compound & space group & functional & result \\
\hline
La2P4O13 & C2221 & DFT-r2SCAN & electron DOS effective mass 24 m_e; electron effective density of states (Nc) at 300 K 3e+21 cm⁻³; ΔE to next CB 0.00 eV; hole mass 5.3 m_e; mh* (DOS) 8.0 m_e; effective DOS Nv (T = 300 K) 5.7e+20 cm⁻³ \\
HfO2 & P2_12_12, orthorhombic & DFT-r2SCAN & electron DOS effective mass 1.3 m_e; electron effective density of states (Nc) at 300 K 3.9e+19 cm⁻³; ΔE to next CB 0.66 eV; hole mass 2.5 m_e; mh* (DOS) 3.1 m_e; effective DOS Nv (T = 300 K) 1.4e+20 cm⁻³ \\
RbK5I6 & C2/m, monoclinic & r²SCAN+rVV10 & electron DOS effective mass 0.34 m_e; electron effective density of states (Nc) at 300 K 4.9e+18 cm⁻³; ΔE to next CB 1.25 eV; hole mass 2.4 m_e; mh* (DOS) 4.0 m_e; effective DOS Nv (T = 300 K) 2e+20 cm⁻³ \\
Ce2Fe2O5S2 & I4/mmm, tetragonal & DFT-r2SCAN & electron DOS effective mass 4.2 m_e; electron effective density of states (Nc) at 300 K 2.1e+20 cm⁻³; gap to the next-higher conduction band in the same spin channel 0.07 eV; hole mass 0.92 m_e; mh* (DOS) 2.9 m_e; effective DOS Nv (T = 300 K) 1.2e+20 cm⁻³ \\
C6H20BGaO & P-1, triclinic & r²SCAN+rVV10 & electron DOS effective mass 1.0 m_e; electron effective density of states (Nc) at 300 K 2.6e+19 cm⁻³; ΔE to next CB 0.52 eV; hole mass 19 m_e; mh* (DOS) 14 m_e; effective DOS Nv (T = 300 K) 1.3e+21 cm⁻³ \\
BeFeGe2O6 & C2/c, monoclinic & r²SCAN+U & electron DOS effective mass 0.41 m_e; electron effective density of states (Nc) at 300 K 6.5e+18 cm⁻³; gap to the next-higher conduction band in the same spin channel 1.12 eV; mh* (DOS) 18 m_e; effective DOS Nv (T = 300 K) 1.9e+21 cm⁻³; energy separation to the next valence band of the same spin 1.16 eV \\
Cs2B12I12 & R-3, rhombohedral & r²SCAN+rVV10 & electron DOS effective mass 1.0 m_e; electron effective density of states (Nc) at 300 K 2.7e+19 cm⁻³; ΔE to next CB 0.46 eV; hole mass 5.3 m_e; mh* (DOS) 7.6 m_e; effective DOS Nv (T = 300 K) 5.3e+20 cm⁻³ \\
C14H20N4S & P2_1, monoclinic & r²SCAN+rVV10 & electron DOS effective mass 9.6 m_e; electron effective density of states (Nc) at 300 K 7.5e+20 cm⁻³; ΔE to next CB 0.00 eV; hole mass 11 m_e; mh* (DOS) 12 m_e; effective DOS Nv (T = 300 K) 1.1e+21 cm⁻³ \\
SrRuO4 & I4_1/amd, tetragonal & DFT-r2SCAN & electron DOS effective mass 9.5 m_e; electron effective density of states (Nc) at 300 K 7.3e+20 cm⁻³; gap to the next-higher conduction band in the same spin channel 0.02 eV; hole mass 7.1 m_e; mh* (DOS) 13 m_e; effective DOS Nv (T = 300 K) 1.2e+21 cm⁻³ \\
Li2NiBr4 & Cmmm & r²SCAN+U & electron DOS effective mass 6.6 m_e; electron effective density of states (Nc) at 300 K 4.3e+20 cm⁻³; gap to the next-higher conduction band in the same spin channel 0.06 eV; hole mass 1.4 m_e; mh* (DOS) 3.7 m_e; effective DOS Nv (T = 300 K) 1.8e+20 cm⁻³ \\
K2CdAu4S4 & Ibam, orthorhombic & DFT-r2SCAN & electron DOS effective mass 0.56 m_e; electron effective density of states (Nc) at 300 K 1e+19 cm⁻³; ΔE to next CB 0.30 eV; hole mass 1.5 m_e; mh* (DOS) 3.4 m_e; effective DOS Nv (T = 300 K) 1.6e+20 cm⁻³ \\
C32H36N2O4S2 & P-1 & r²SCAN+rVV10 & electron DOS effective mass 4.1 m_e; electron effective density of states (Nc) at 300 K 2.1e+20 cm⁻³; ΔE to next CB 0.57 eV; hole mass 3.1 m_e; mh* (DOS) 5.0 m_e; effective DOS Nv (T = 300 K) 2.8e+20 cm⁻³ \\
Na2Re3S6 & C2/c & DFT-r2SCAN & electron DOS effective mass 2.5 m_e; electron effective density of states (Nc) at 300 K 1e+20 cm⁻³; ΔE to next CB 0.03 eV; hole mass 2.4 m_e; mh* (DOS) 2.2 m_e; effective DOS Nv (T = 300 K) 8.1e+19 cm⁻³ \\
NaNpSn2Cl8 & P-1, triclinic & r²SCAN+rVV10 & electron DOS effective mass 11 m_e; electron effective density of states (Nc) at 300 K 9e+20 cm⁻³; gap to the next-higher conduction band in the same spin channel 0.08 eV; opposite-spin CB edge relative to the overall CB minimum 0.42 eV; hole mass 16 m_e; mh* (DOS) 6.8 m_e \\
Li2BaHfCl8 & C2/m, monoclinic & r²SCAN+rVV10 & electron DOS effective mass 3.1 m_e; electron effective density of states (Nc) at 300 K 1.3e+20 cm⁻³; ΔE to next CB 0.17 eV; hole mass 1.3 m_e; mh* (DOS) 5.1 m_e; effective DOS Nv (T = 300 K) 2.9e+20 cm⁻³ \\
K3Mg2Br7 & Cmmm, orthorhombic & r²SCAN+rVV10 & electron DOS effective mass 0.40 m_e; electron effective density of states (Nc) at 300 K 6.3e+18 cm⁻³; ΔE to next CB 0.46 eV; hole mass 2.0 m_e; mh* (DOS) 6.1 m_e; effective DOS Nv (T = 300 K) 3.8e+20 cm⁻³ \\
Rb3In3RuO8 & R-3m, rhombohedral & DFT-r2SCAN & electron DOS effective mass 10 m_e; electron effective density of states (Nc) at 300 K 8.5e+20 cm⁻³; gap to the next-higher conduction band in the same spin channel 0.00 eV; hole mass 15 m_e; mh* (DOS) 14 m_e; effective DOS Nv (T = 300 K) 1.3e+21 cm⁻³ \\
zircon-type NdCrO4 & - & r²SCAN+U & electron DOS effective mass 9.7 m_e; electron effective density of states (Nc) at 300 K 7.5e+20 cm⁻³; gap to the next-higher conduction band in the same spin channel 0.80 eV; hole mass 4.9 m_e; mh* (DOS) 4.3 m_e; effective DOS Nv (T = 300 K) 2.2e+20 cm⁻³ \\
Na2Cr2SiS6 & C2/m, monoclinic & DFT-r2SCAN & electron DOS effective mass 4.1 m_e; electron effective density of states (Nc) at 300 K 2.1e+20 cm⁻³; gap to the next-higher conduction band in the same spin channel 0.02 eV; hole mass 2.1 m_e; mh* (DOS) 4.8 m_e; effective DOS Nv (T = 300 K) 2.6e+20 cm⁻³ \\
Ba7Hf(BO3)6 & R-3 & DFT-r2SCAN & electron DOS effective mass 0.72 m_e; electron effective density of states (Nc) at 300 K 1.5e+19 cm⁻³; ΔE to next CB 0.19 eV; hole mass 7.1 m_e; mh* (DOS) 14 m_e; effective DOS Nv (T = 300 K) 1.3e+21 cm⁻³ \\
AuS2Br2 & P-1, triclinic & r²SCAN+rVV10 & electron DOS effective mass 2.6 m_e; electron effective density of states (Nc) at 300 K 1e+20 cm⁻³; ΔE to next CB 0.16 eV; hole mass 0.75 m_e; mh* (DOS) 1.2 m_e; effective DOS Nv (T = 300 K) 3.5e+19 cm⁻³ \\
Ba2MgHfS5 & Cmc2_1, orthorhombic & r²SCAN+rVV10 & electron DOS effective mass 0.82 m_e; electron effective density of states (Nc) at 300 K 1.9e+19 cm⁻³; ΔE to next CB 0.26 eV; hole mass 1.6 m_e; mh* (DOS) 1.6 m_e; effective DOS Nv (T = 300 K) 5.1e+19 cm⁻³ \\
MgSe2 & Pnnm, orthorhombic & DFT-r2SCAN & electron DOS effective mass 0.85 m_e; electron effective density of states (Nc) at 300 K 2e+19 cm⁻³; ΔE to next CB 0.31 eV; hole mass 0.79 m_e; mh* (DOS) 1.9 m_e; effective DOS Nv (T = 300 K) 6.5e+19 cm⁻³ \\
RbYScBr6 & P-31c, trigonal & r²SCAN+rVV10 & electron DOS effective mass 6.9 m_e; electron effective density of states (Nc) at 300 K 4.6e+20 cm⁻³; gap to the next-higher conduction band in the same spin channel 0.00 eV; opposite-spin CB edge relative to the overall CB minimum 0.20 eV; hole mass 7.9 m_e; mh* (DOS) 4.5 m_e \\
NaAg2SbCl8 & P-1 & r²SCAN+rVV10 & electron DOS effective mass 2.7 m_e; electron effective density of states (Nc) at 300 K 1.1e+20 cm⁻³; ΔE to next CB 3.50 eV; hole mass 7.9 m_e; mh* (DOS) 11 m_e; effective DOS Nv (T = 300 K) 8.8e+20 cm⁻³ \\
K2FeCl4 & P2_1, monoclinic & r²SCAN+U+rVV10 & electron DOS effective mass 30 m_e; electron effective density of states (Nc) at 300 K 4e+21 cm⁻³; gap to the next-higher conduction band in the same spin channel 0.30 eV; hole mass 19 m_e; mh* (DOS) 11 m_e; effective DOS Nv (T = 300 K) 8.7e+20 cm⁻³ \\
C6H14AgClN2O4 & P2_1/m, monoclinic & r²SCAN+rVV10 & electron DOS effective mass 2.5 m_e; electron effective density of states (Nc) at 300 K 1e+20 cm⁻³; ΔE to next CB 0.05 eV; hole mass 5.4 m_e; mh* (DOS) 7.7 m_e; effective DOS Nv (T = 300 K) 5.4e+20 cm⁻³ \\
TlFe(CO3)2 & R-3, rhombohedral & r²SCAN+U & electron DOS effective mass 15 m_e; electron effective density of states (Nc) at 300 K 1.4e+21 cm⁻³; gap to the next-higher conduction band in the same spin channel 0.02 eV; hole mass 4.2 m_e; mh* (DOS) 7.4 m_e; effective DOS Nv (T = 300 K) 5.1e+20 cm⁻³ \\
C17H19ClN2O3 & C2, monoclinic & r²SCAN+rVV10 & electron DOS effective mass 8.7 m_e; electron effective density of states (Nc) at 300 K 6.4e+20 cm⁻³; ΔE to next CB 0.49 eV; hole mass 12 m_e; mh* (DOS) 12 m_e; effective DOS Nv (T = 300 K) 1.1e+21 cm⁻³ \\
C9H6N2S & P-1, triclinic & r²SCAN+rVV10 & electron DOS effective mass 4.5 m_e; electron effective density of states (Nc) at 300 K 2.4e+20 cm⁻³; ΔE to next CB 0.01 eV; hole mass 3.9 m_e; mh* (DOS) 4.8 m_e; effective DOS Nv (T = 300 K) 2.6e+20 cm⁻³ \\
2-MnP4 & - & DFT-r2SCAN & electron DOS effective mass 1.5 m_e; electron effective density of states (Nc) at 300 K 4.8e+19 cm⁻³; ΔE to next CB 0.18 eV; hole mass 1.4 m_e; mh* (DOS) 1.7 m_e; effective DOS Nv (T = 300 K) 5.7e+19 cm⁻³ \\
Rb2Cd2Po2S & C2/m, monoclinic & r²SCAN+rVV10 & electron DOS effective mass 0.16 m_e; electron effective density of states (Nc) at 300 K 1.7e+18 cm⁻³; ΔE to next CB 1.11 eV; hole mass 0.66 m_e; mh* (DOS) 1.8 m_e; effective DOS Nv (T = 300 K) 6.1e+19 cm⁻³ \\